Computed values

PBEsol run on Cd2ZnTi (P4/mmm) (remark: doubtful: differences from other cells or methods may come from unequal k-meshes, smearings or other settings) finished: arithmetic mean of the Voigt and Reuss shear moduli = 37.12 GPa, VRH-averaged elastic modulus E = 98.71 GPa, second-order elastic constant C11 = 119.1 GPa, second-order elastic constant C12 = 97.87 GPa, second-order elastic constant C13 = 75.78 GPa, second-order elastic constant C33 = 132.7 GPa
SevenNet-l3i5 (machine-learned potential) run on SrMnP (P4/nmm), at 4.5 GPa (remark: doubtful: it relaxed to a cell whose proportions differ from the given one's by over 8%) finished: arithmetic mean of the Voigt and Reuss shear moduli = 31.52 GPa, VRH-averaged elastic modulus E = 82.88 GPa, second-order elastic constant C11 = 181.8 GPa, second-order elastic constant C12 = 48.73 GPa, second-order elastic constant C13 = 54.10 GPa, second-order elastic constant C33 = 68.87 GPa
PET-OMat-S (machine-learned potential) run on Zn2Cu2RbAs3 (P-4m2) finished: arithmetic mean of the Voigt and Reuss shear moduli = 15.69 GPa, VRH-averaged elastic modulus E = 41.19 GPa, second-order elastic constant C11 = 64.02 GPa, second-order elastic constant C12 = 22.11 GPa, second-order elastic constant C13 = 27.02 GPa, second-order elastic constant C33 = 49.96 GPa
MACE-MPA-0 (machine-learned potential) run on Ge2ZrSnO6 (Pm) finished: arithmetic mean of the Voigt and Reuss shear moduli = 36.89 GPa, VRH-averaged elastic modulus E = 98.41 GPa, Poisson's ratio from the Hill-averaged bulk and shear moduli = 0.334, longitudinal sound velocity vl (polycrystalline) = 5.388 km/s, transverse elastic wave velocity in the polycrystal = 2.691 km/s, ΘD (elastic) = 366.9 K